Simulation summary

## amorphous SiO2 surface bearing 1.4 free OH groups per square nanometer, etch step (*O)3Si(OH) + HCl(g) → (*O)3SiCl + H2O(g) (HCl replacing OH), reaction site: Si, initial bonds to O: 1.62, 1.64, 1.64 and 1.66 Å, bond broken: 1.62 Å, cell area: 1.45 nm²
r2SCAN+rVV10 results
remark: this method missed its lab check on barriers; one patch of a glass that a learned potential made; one site of one small amorphous model; other bonds change too; the surface is metastable, as it has a lower form
reaction barrier measured from the adsorbed initial state: 1.15 eV
transition state energy ETS referenced to the free reactants: 0.76 eV
backward barrier from the surface-bound products: 0.99 eV